Relaxed structures from a DFT study of these cases:
- the reaction Zr(acac)* + F* + Hacac(g) → Zr(acac)2* + HF(g) at a top Zr atom (originally bonded to 6 F; already out on the surface, 6.4 Å from its lattice site) on fluorinated monoclinic ZrO2(-111), with 18.0 F per nm²
- the reaction Zr(acac)2* + 2 F* → Zr vacancy + ZrF2(acac)2(g) at a top Zr atom (originally bonded to 6 F; already out on the surface, 6.4 Å from its lattice site) on fluorinated monoclinic ZrO2(-111), with 18.0 F per nm²
- the reaction Zr* + 4 F* → Zr vacancy + ZrF4(g) at a top Zr atom (originally bonded to 6 F; already out on the surface, 6.4 Å from its lattice site) on fluorinated monoclinic ZrO2(-111), with 18.0 F per nm²
- the reaction Zr* + 4 F* + 2 Hacac(g) → Zr vacancy + ZrF2(acac)2(g) + 2 HF(g) at a top Zr atom (originally bonded to 6 F; already out on the surface, 6.4 Å from its lattice site) on fluorinated monoclinic ZrO2(-111), with 18.0 F per nm²
- the reaction Zr(acac)* + F* + Sn(acac)2(g) → Zr(acac)2* + SnF(acac)(g) at a top Zr atom (originally bonded to 6 F; already out on the surface, 6.4 Å from its lattice site) on fluorinated monoclinic ZrO2(-111), with 18.0 F per nm²
- the reaction Zr* + 4 F* + 2 Sn(acac)2(g) → Zr vacancy + ZrF2(acac)2(g) + 2 SnF(acac)(g) at a top Zr atom (originally bonded to 6 F; already out on the surface, 6.4 Å from its lattice site) on fluorinated monoclinic ZrO2(-111), with 18.0 F per nm²
- a top Zr atom (originally bonded to 6 F; already out on the surface, 6.4 Å from its lattice site) carrying 1 acac (the surface has 1 F fewer) on fluorinated monoclinic ZrO2(-111), with 18.0 F per nm²
- a top Zr atom (originally bonded to 6 F; already out on the surface, 6.4 Å from its lattice site) carrying 2 acac (the surface has 2 F fewer) on fluorinated monoclinic ZrO2(-111), with 18.0 F per nm²

They can include metastable forms and reference structures, such as a clean host or a free molecule. Learned potentials proposed many of the starting structures, and made any amorphous part.

A slab (C10F46H14O52Zr36), relaxed in r2SCAN+rVV10 with the first 48 atoms held:
158
Lattice="11.9703 0 0 -4.9808 11.1149 0 0 0 30" pbc="T T F"
F 9.416 1.998 6.005
F 3.769 5.708 6.004
F -1.879 9.416 6
F 6.556 1.361 6.582
F 0.907 5.067 6.582
F 7.224 8.771 6.582
F 2.499 2.951 6.812
F 8.819 6.657 6.812
F 3.168 10.36 6.813
F -0.054 2.424 6.918
F 6.268 6.127 6.92
F 0.618 9.832 6.919
F 1.662 0.015 7.116
F 7.983 3.722 7.116
F 2.332 7.427 7.116
F 10.669 0.321 7.457
F 5.018 4.027 7.457
F -0.633 7.733 7.457
Zr 9.733 2.516 7.792
Zr 4.082 6.221 7.793
Zr -1.568 9.925 7.79
O 4.276 0.652 7.855
O -1.375 4.358 7.854
O 4.945 8.062 7.856
Zr 6.382 0.217 8.083
Zr 0.73 3.923 8.081
Zr 7.05 7.628 8.082
Zr 3.832 2.529 8.253
Zr -1.818 6.235 8.253
Zr 4.502 9.94 8.254
F 8.421 0.907 8.529
F 2.77 4.612 8.528
F -2.88 8.319 8.529
Zr 0.496 0.382 8.725
Zr 6.815 4.087 8.724
Zr 1.165 7.793 8.724
F 1.828 2.098 8.913
F 8.149 5.802 8.914
F 2.499 9.507 8.915
O 5.924 2.207 8.965
O 0.273 5.912 8.964
O 6.593 9.617 8.966
O -0.662 2.122 9.224
O 5.658 5.827 9.225
O 0.008 9.533 9.225
O 8.57 3.279 9.473
O 2.92 6.984 9.473
O -2.73 10.69 9.473
O 3.842 2.961 10.208
O -1.799 6.663 10.196
O 4.524 10.4 10.195
O 6.665 0.226 10.533
O 1.017 3.94 10.536
O 7.315 7.65 10.521
O 0.222 0.305 10.831
O 6.548 4.008 10.839
O 0.906 7.71 10.843
Zr 5.542 2.031 11.15
Zr -0.104 5.729 11.133
Zr 6.215 9.442 11.148
O 4.244 0.461 11.281
Zr -0.257 2.359 11.292
O -1.384 4.154 11.322
Zr 6.038 6.068 11.332
O 4.902 7.871 11.295
Zr 0.386 9.788 11.345
Zr 8.621 3.57 11.547
Zr 2.968 7.248 11.515
Zr -2.693 10.975 11.547
O 9.759 1.744 11.639
O 4.061 5.444 11.593
O -1.567 9.151 11.581
Zr 8.463 0.16 11.765
Zr 2.817 3.819 11.815
Zr -2.872 7.587 11.752
O 8.096 5.63 12.036
O 1.763 1.901 12.096
O 2.469 9.315 12.077
O 7.321 1.962 12.327
O -3.987 9.388 12.343
O 1.662 5.676 12.366
O 4.534 2.917 12.722
O -1.177 6.619 12.675
O 5.135 10.28 12.69
F -0.187 2.693 13.384
O 6.041 6.387 13.395
O 0.477 10.169 13.416
O -2.297 11.092 13.642
O 8.789 3.745 13.652
O 3.232 7.415 13.716
O -3.231 7.444 13.889
O 8.121 0.069 13.99
O 2.435 3.755 13.962
F 0.756 7.609 14.109
Zr 7.76 5.476 14.153
Zr 2.174 9.273 14.155
O 0.182 0.124 14.298
Zr 1.459 1.713 14.311
Zr 7.761 2.179 14.506
Zr 2.038 5.735 14.513
O 6.512 3.863 14.582
F 0.006 5.268 14.557
F 6.286 8.841 14.57
Zr -3.553 9.481 14.624
F 5.715 1.395 14.678
Zr -1.271 6.984 14.666
Zr 5.244 10.871 14.719
Zr 4.552 3.465 14.809
F 9.837 1.731 14.877
O -1.48 8.959 15.003
O 4.028 5.4 15.102
Zr 4.973 7.182 15.094
Zr -0.698 10.844 15.131
F 3.375 1.77 15.232
F 3.982 9.197 15.323
F 9.407 5.618 15.514
F 6.763 6.277 15.792
F 1.148 9.835 15.814
F 0.792 2.408 15.958
F 2.265 7.312 16.044
F -2.806 10.941 15.974
F 8.1 8.624 16.319
F 7.729 1.973 16.413
F 1.669 5.026 16.434
F -0.296 6.934 16.522
F 5.617 10.713 16.595
F 4.834 3.218 16.695
F 4.534 0.206 16.972
F 4.876 7.409 16.979
Zr 1.293 6.557 17.919
H 6.825 0.327 18.017
H -0.102 2.333 18.167
H 5.506 5.246 18.431
O 2.002 8.45 18.425
H 3.304 10.534 18.481
O 0.673 4.788 18.831
O 3.05 5.922 18.756
C 1.455 9.535 18.834
C 2.28 10.771 18.763
C 1.314 3.678 18.949
H -2.705 8.41 18.885
C 2.709 3.608 18.983
C 3.525 4.736 18.952
C 0.474 2.457 19.087
H 3.176 2.641 19.095
O -0.234 7.259 19.132
H 5.356 3.648 19.211
C 4.989 4.67 19.2
H 1.071 1.563 19.251
C 0.136 9.579 19.298
C -0.662 8.45 19.395
H -0.285 10.54 19.549
H 7.242 0.19 19.715
C -2.097 8.542 19.787
H -0.238 2.596 19.903
H 5.198 5.157 20.158
H -2.341 9.505 20.229
H -2.351 7.731 20.47
